First-principles data

transition state of the gas-phase protolysis Ni(CH2CHCH2)Cp + HBr → NiCpBr + CH3CHCH2, triplet pathway by ωB97X-D3(BJ) => breaking Ni–C bond length 2.09 Å, bond order (Mayer) of the Ni–C bond undergoing cleavage 1.45, breaking H–Br bond length 1.45 Å, bond order (Mayer) of the H–Br bond undergoing cleavage 0.87, Ni···Br separation in the nascent bond 3.02 Å, Mayer bond order (MBO) of the Ni–Br bond being formed 0.17
the product complex of the gas-phase protolysis NiCp(NO) + CH3OH → Ni(CH3O)(NO) + CpH, singlet by ωB97X-D3(BJ) (remark: spin-contaminated) => scissile Ni–C bond distance 2.39 Å, Ni–C Mayer BO (bond cleaved in the reaction) 0.46, scissile H–O bond distance 2.19 Å, H–O Mayer BO (bond cleaved in the reaction) 0.03, r(Ni–O) for the bond made in the reaction 1.80 Å, MBO(Ni–O) for the bond formed during the reaction 0.82